[HSE06 on r2SCAN geometries] amorphous In-Ga-Zn-O (In:Ga:Zn = 2:1:1), O atom (neighbours Zn at 2.07 Å (which has 4 O), In at 2.10 Å (5 O), In at 2.11 Å (5 O), In at 2.40 Å (6 O); 3.09 Å from the defect) at an O vacancy (charge +1; the missing O was bonded to 3 In and 1 Zn; nearest metals In at 2.1 Å, Zn at 2.2 Å, In at 2.2 Å, In at 2.6 Å and Ga at 3.3 Å) (remark: not checked against measurements; a learned potential made the glass; it may ionize in a larger cell; this form is never the stable one in HSE06): ¹⁷O Fermi contact term = -59.3 MHz, ¹⁷O HFC tensor principal value of least magnitude = -51.6 MHz, intermediate-magnitude ¹⁷O A-tensor principal component = -51.9 MHz, ¹⁷O hyperfine principal value (largest in magnitude) = -74.5 MHz
[LAK on r2SCAN geometries] amorphous InGaZnO4 of low density (5.24 g/cm³), O atom (neighbours Zn at 1.86 Å (which has 3 O), Zn at 1.92 Å (4 O), In at 2.11 Å (5 O); 3.58 Å from the defect) at an O vacancy (charge +1; the missing O was bonded to 2 Ga and 1 Zn; nearest metals Ga at 1.8 Å, Ga at 1.8 Å, Zn at 2.1 Å, Zn at 2.9 Å and Zn at 3.6 Å) (remark: not checked against measurements; a learned potential made the glass; the structure isn't a minimum in HSE06; this form is never the stable one in HSE06): ¹⁷O Fermi contact term = -36.7 MHz, ¹⁷O HFC tensor principal value of least magnitude = -25.3 MHz, intermediate-magnitude ¹⁷O A-tensor principal component = -25.5 MHz, ¹⁷O hyperfine principal value (largest in magnitude) = -59.2 MHz
[r2SCAN meta-GGA] amorphous In-Zn-O with In:Zn = 2:1, O atom (neighbours Zn at 1.96 Å (which has 4 O), Zn at 1.97 Å (3 O), In at 2.19 Å (6 O), In at 2.41 Å (6 O); 3.52 Å from the defect) at an O vacancy (charge +1; the missing O was bonded to 1 In and 2 Zn; nearest metals Zn at 1.8 Å, In at 2.1 Å, Zn at 2.5 Å, In at 3.5 Å and In at 3.5 Å) (remark: not checked against measurements; a learned potential made the glass; this form is never the stable one in HSE06): ¹⁷O Fermi contact term = -30.2 MHz, ¹⁷O HFC tensor principal value of least magnitude = -20.4 MHz, intermediate-magnitude ¹⁷O A-tensor principal component = -20.6 MHz, ¹⁷O hyperfine principal value (largest in magnitude) = -49.6 MHz
[LAK on r2SCAN geometries] amorphous In-Ga-O with In:Ga = 1:5, O atom (neighbours Ga at 1.82 Å (which has 3 O), Ga at 2.04 Å (5 O), In at 2.14 Å (5 O); 3.03 Å from the defect) at an O vacancy (charge +1; the missing O was bonded to 3 Ga; nearest metals Ga at 1.8 Å, Ga at 2.2 Å, Ga at 2.4 Å, Ga at 3.4 Å and Ga at 3.5 Å) (remark: not checked against measurements; a learned potential made the glass; this form is never the stable one in HSE06): ¹⁷O Fermi contact term = -36.5 MHz, ¹⁷O HFC tensor principal value of least magnitude = -24.6 MHz, intermediate-magnitude ¹⁷O A-tensor principal component = -25.2 MHz, ¹⁷O hyperfine principal value (largest in magnitude) = -59.9 MHz
[LAK on r2SCAN geometries] amorphous In-Ga-Zn-O (In:Ga:Zn = 1:1:2), O atom (neighbours Ga at 1.91 Å (which has 4 O), Zn at 1.93 Å (3 O), Zn at 2.01 Å (4 O); 3.32 Å from the defect) at an O vacancy (charge +1; the missing O was bonded to 1 In, 1 Ga and 2 Zn; nearest metals Zn at 1.7 Å, Zn at 2.0 Å, In at 2.3 Å, Ga at 2.9 Å and Ga at 3.7 Å) (remark: not checked against measurements; a learned potential made the glass; this form is never the stable one in HSE06): ¹⁷O Fermi contact term = -31.9 MHz, ¹⁷O HFC tensor principal value of least magnitude = -23.3 MHz, intermediate-magnitude ¹⁷O A-tensor principal component = -23.8 MHz, ¹⁷O hyperfine principal value (largest in magnitude) = -48.5 MHz
[HSE06 on r2SCAN geometries] amorphous In-Ga-Zn-O (In:Ga:Zn = 3:2:1), O atom (neighbours Ga at 1.83 Å (which has 4 O), In at 2.09 Å (4 O), In at 2.12 Å (5 O); 2.57 Å from the defect) at an O vacancy holding one H (charge 0; as H on metal; the missing O was bonded to 3 In; nearest metals In at 2.0 Å, In at 2.3 Å, In at 2.5 Å, In at 3.0 Å and In at 3.5 Å) (remark: not checked against measurements; a learned potential made the glass; it may ionize in a larger cell; this form is never the stable one in HSE06): ¹⁷O Fermi contact term = -43.8 MHz, ¹⁷O HFC tensor principal value of least magnitude = -36.9 MHz, intermediate-magnitude ¹⁷O A-tensor principal component = -37.2 MHz, ¹⁷O hyperfine principal value (largest in magnitude) = -57.3 MHz
[r2SCAN meta-GGA] amorphous In-Ga-Zn-O (In:Ga:Zn = 3:1:2), O atom (neighbours Ga at 1.86 Å (which has 4 O), Zn at 1.87 Å (4 O), In at 2.16 Å (5 O); 3.18 Å from the defect) at an O vacancy (charge +1; the missing O was bonded to 1 In and 2 Zn; nearest metals In at 2.0 Å, Zn at 2.1 Å, Zn at 2.2 Å, In at 3.3 Å and Ga at 3.5 Å) (remark: not checked against measurements; a learned potential made the glass; this form is never the stable one in HSE06): ¹⁷O Fermi contact term = -43.5 MHz, ¹⁷O HFC tensor principal value of least magnitude = -28.8 MHz, intermediate-magnitude ¹⁷O A-tensor principal component = -28.9 MHz, ¹⁷O hyperfine principal value (largest in magnitude) = -72.9 MHz
[r2SCAN meta-GGA] amorphous Ga-Zn-O with Ga:Zn = 5:1, O atom (neighbours Ga at 1.84 Å (which has 4 O), Ga at 1.88 Å (3 O), Ga at 1.93 Å (5 O); 2.98 Å from the defect) at an O vacancy (charge +1; the missing O was bonded to 3 Ga; nearest metals Ga at 1.7 Å, Ga at 1.8 Å, Ga at 2.3 Å, Ga at 3.4 Å and Ga at 3.4 Å) (remark: not checked against measurements; a learned potential made the glass; this form is never the stable one in HSE06): ¹⁷O Fermi contact term = -66.5 MHz, ¹⁷O HFC tensor principal value of least magnitude = -55.3 MHz, intermediate-magnitude ¹⁷O A-tensor principal component = -55.8 MHz, ¹⁷O hyperfine principal value (largest in magnitude) = -88.4 MHz
[r2SCAN meta-GGA] amorphous In-Ga-O with In:Ga = 1:1, O atom (neighbours In at 2.12 Å (which has 4 O), In at 2.19 Å (5 O), In at 2.27 Å (7 O), In at 2.28 Å (5 O); 2.64 Å from the defect) at an O vacancy (charge +1; the missing O was bonded to 2 In and 1 Ga; nearest metals Ga at 2.0 Å, In at 2.1 Å, In at 2.2 Å, Ga at 3.7 Å and In at 3.7 Å) (remark: not checked against measurements; a learned potential made the glass; this form is never the stable one in HSE06): ¹⁷O Fermi contact term = -78.0 MHz, ¹⁷O HFC tensor principal value of least magnitude = -65.0 MHz, intermediate-magnitude ¹⁷O A-tensor principal component = -66.0 MHz, ¹⁷O hyperfine principal value (largest in magnitude) = -102 MHz
[r2SCAN meta-GGA] amorphous In-Ga-Zn-O (In:Ga:Zn = 4:1:1), O atom (neighbours In at 2.07 Å (which has 5 O), In at 2.08 Å (5 O), In at 2.14 Å (6 O); 2.42 Å from the defect) at an O vacancy (charge +1; the missing O was bonded to 3 In and 1 Zn; nearest metals In at 2.0 Å, In at 2.3 Å, Zn at 2.4 Å, In at 2.4 Å and Zn at 3.2 Å) (remark: not checked against measurements; a learned potential made the glass; it may ionize in a larger cell; this form is never the stable one in HSE06): ¹⁷O Fermi contact term = -49.9 MHz, ¹⁷O HFC tensor principal value of least magnitude = -42.5 MHz, intermediate-magnitude ¹⁷O A-tensor principal component = -42.9 MHz, ¹⁷O hyperfine principal value (largest in magnitude) = -64.3 MHz
[r2SCAN meta-GGA] amorphous In-Ga-Zn-O (In:Ga:Zn = 1:2:1), O atom (neighbours Ga at 1.82 Å (which has 4 O), Zn at 1.89 Å (4 O), In at 2.04 Å (3 O); 3.11 Å from the defect) at an O vacancy (charge +1; the missing O was bonded to 1 In, 1 Ga and 1 Zn; nearest metals In at 1.9 Å, Zn at 2.0 Å, Ga at 2.6 Å, Ga at 3.7 Å and Ga at 3.9 Å) (remark: not checked against measurements; a learned potential made the glass; this form is never the stable one in HSE06): ¹⁷O Fermi contact term = -41.6 MHz, ¹⁷O HFC tensor principal value of least magnitude = -30.3 MHz, intermediate-magnitude ¹⁷O A-tensor principal component = -30.7 MHz, ¹⁷O hyperfine principal value (largest in magnitude) = -63.8 MHz
[LAK on r2SCAN geometries] amorphous Ga-Zn-O with Ga:Zn = 2:1, O atom (neighbours Ga at 1.89 Å (which has 3 O), Ga at 1.92 Å (4 O), Ga at 1.92 Å (4 O); 2.55 Å from the defect) at an O vacancy (charge +1; the missing O was bonded to 2 Ga and 1 Zn; nearest metals Ga at 1.4 Å, Ga at 1.8 Å, Zn at 2.6 Å, Ga at 3.5 Å and Zn at 3.6 Å) (remark: not checked against measurements; a learned potential made the glass; this form is never the stable one in HSE06): ¹⁷O Fermi contact term = -51.5 MHz, ¹⁷O HFC tensor principal value of least magnitude = -39.5 MHz, intermediate-magnitude ¹⁷O A-tensor principal component = -39.7 MHz, ¹⁷O hyperfine principal value (largest in magnitude) = -75.5 MHz
[r2SCAN meta-GGA] amorphous In-Zn-O with In:Zn = 1:1, O atom (neighbours Zn at 1.97 Å (which has 4 O), Zn at 1.99 Å (5 O), In at 2.21 Å (6 O), In at 2.29 Å (6 O); 2.65 Å from the defect) at interstitial H (charge 0; as H on metal; nearest metals Zn at 1.8 Å, Zn at 1.8 Å, Zn at 2.9 Å, Zn at 3.1 Å and In at 3.6 Å) (remark: a learned potential made the glass; this form is never the stable one in HSE06): ¹⁷O Fermi contact term = -17.8 MHz, ¹⁷O HFC tensor principal value of least magnitude = -4.7 MHz, intermediate-magnitude ¹⁷O A-tensor principal component = -4.8 MHz, ¹⁷O hyperfine principal value (largest in magnitude) = -43.9 MHz
[HSE06 on r2SCAN geometries] amorphous Ga-Zn-O with Ga:Zn = 1:1, O atom (neighbours Ga at 1.84 Å (which has 3 O), Ga at 1.86 Å (4 O), Zn at 2.14 Å (4 O); 1.97 Å from the defect) at an O vacancy (charge +1; the missing O was bonded to 2 Ga and 1 Zn; nearest metals Ga at 1.5 Å, Ga at 2.0 Å, Zn at 2.1 Å, Ga at 3.3 Å and Ga at 3.4 Å) (remark: not checked against measurements; a learned potential made the glass; this form is never the stable one in HSE06): ¹⁷O Fermi contact term = -29.6 MHz, ¹⁷O HFC tensor principal value of least magnitude = -17.9 MHz, intermediate-magnitude ¹⁷O A-tensor principal component = -18.7 MHz, ¹⁷O hyperfine principal value (largest in magnitude) = -52.1 MHz
[r2SCAN meta-GGA] amorphous In-Ga-Zn-O (In:Ga:Zn = 2:1:3), O atom (neighbours Zn at 1.92 Å (which has 4 O), Zn at 1.93 Å (4 O), Zn at 1.94 Å (3 O), Zn at 2.11 Å (5 O); 5.51 Å from the defect) at an O vacancy (charge +1; the missing O was bonded to 3 In and 1 Zn; nearest metals In at 2.3 Å, In at 2.4 Å, Zn at 2.5 Å, In at 2.8 Å and Ga at 3.0 Å) (remark: not checked against measurements; a learned potential made the glass; this form is never the stable one in HSE06): ¹⁷O Fermi contact term = -35.1 MHz, ¹⁷O HFC tensor principal value of least magnitude = -24.6 MHz, intermediate-magnitude ¹⁷O A-tensor principal component = -24.7 MHz, ¹⁷O hyperfine principal value (largest in magnitude) = -56.0 MHz
[r2SCAN meta-GGA] amorphous Ga-Zn-O with Ga:Zn = 1:5, O atom (neighbours Ga at 1.87 Å (which has 3 O), Zn at 2.00 Å (4 O), Zn at 2.04 Å (4 O), Zn at 2.36 Å (4 O); 2.7 Å from the defect) at an O vacancy holding one H (charge 0; as H on metal; the missing O was bonded to 1 Ga and 2 Zn; nearest metals Zn at 1.8 Å, Zn at 2.1 Å, Zn at 2.7 Å, Zn at 2.8 Å and Ga at 2.8 Å) (remark: not checked against measurements; a learned potential made the glass; the structure isn't a minimum in HSE06; this form is never the stable one in HSE06): ¹⁷O Fermi contact term = -84.0 MHz, ¹⁷O HFC tensor principal value of least magnitude = -61.0 MHz, intermediate-magnitude ¹⁷O A-tensor principal component = -62.0 MHz, ¹⁷O hyperfine principal value (largest in magnitude) = -129 MHz